formula & symmetry & system & measured & functional & remark & result \\
\hline
Cs2Rb2NaAg3S4 & Fmm2 & - & - & r²SCAN & - & mh* (harmonic average over directions) 1.020 m_0 \\
tetragonal WPt₂Cu & P4/mmm, #123 & - & - & EAM (force field) & - & single-crystal elastic constant C44 71.99 GPa; νH 0.383; vL (polycrystal) 3.742 km/s; polycrystalline transverse sound velocity 1.632 km/s; Debye temperature from elastic wave velocities 223.9 K \\
cubic MnRh & Pm-3m, #221 & +1.6% biaxial strain parallel to (110) & - & PBEsol+DMFT & - & largest persistent d-electron local moment in the paramagnet 3.836 μB; maximum equal-time d-shell moment 3.959 μB \\
Ba2Ca2O2SeTe & P3m1 & - & - & SOGGA & doubtful: it includes the strain energy of another functional's geometry & formation energy -2.14 eV/atom \\
rhombohedral Zn₂SnGeO₆ & R3, #146 & - & - & SevenNet-0+D3(BJ) (machine-learned potential) & - & formation energy -1.64 eV/atom \\
10H-SiC & P3m1, #156 & 8 GPa & SiC (phase not stated) at ambient pressure: static permittivity = 9.7 (substrate material) & PBEsol & - & total (electronic + ionic) dielectric constant 10.5 \\
SiP & R-3m & at 3 GPa & - & r2SCAN+D3(BJ) & - & volumetric strain -6.304 % \\
tetragonal LaFeSi₃ & I4mm, #107 & - & - & HSE06 & - & average volume per atom 16.7 Å^3/atom \\